First-principles data

compound & space group & case & method & local magnetic moment of the Fe defect atom, positive when parallel to the cell's total moment [μB] \\
\hline
CoSi2 & Fm-3m & Fe on Si's site & RPBE & 2.10 \\